Simulation summary

LDA predicts that a (001)-oriented surface of ordered Ge0.5Si0.5O2 (P21/c, no. 14) (film thickness 7.0 Å) has a theoretical lowest direct bandgap of 3.007 eV.
As measured, bulk ZnGeN2 (Pna21) has a band gap of 3.4 eV (direct). r²SCAN gives the (010) surface of ZnGeN2 (P21/c) (15.9 Å film) a theoretical lowest direct bandgap of 1.817 eV.
HSE06 predicts that a 2D sheet of HfSSe (P3m1, no. 156) (layer count 3) has a theoretical lowest direct bandgap of 2.326 eV.
GGA-PBE predicts that the (010) surface of In3Al2As4Sb (Cm) (4.3 Å film) has a theoretical lowest direct bandgap of 1.703 eV.
B3LYP predicts that a 2D sheet of WSeTe (R3m, no. 160) (1-layer-thick film) has a theoretical lowest direct bandgap of 2.419 eV.
HSE06@PBE gives HfCaO2F2 (R3m, no. 160) a theoretical lowest direct bandgap of 6.394 eV.
PBE+D3(BJ) predicts that a (11-20)-oriented surface of AgLaO2 (P63/mmc, no. 194) (film thickness 7.7 Å) has a theoretical lowest direct bandgap of 2.540 eV.
PBE+D3(BJ) gives Ga3Sb2P (Imm2, no. 44) (remark: doubtful: the gap is so narrow that the bands may be crossed or inverted) a theoretical lowest direct bandgap of 0.132 eV.